Task: estimate the r²SCAN+rVV10 result for the band of the bend of OH bonded to Si (mixed with the Si-O stretch of OH bonded to Si; motion of the slab's own bonds; the 3rd highest in wavenumber of 3 such; one mode per cell) at the reacting site before the step O-Ru(C5H5)(CO)2* + H2O → O-Ru(OH)(CO)2* + CpH (earlier: RuCpEt(CO)2 binds at O-H and loses Et as C2H6) on (101) surface of α-cristobalite SiO₂ with 4.9 Q³ silanols/nm² (simulation cell of 1.6 nm²) (remark: not checked against measurements).
Answer: absolute IR intensity A per cell (E-field perpendicular to the surface) 33 km/mol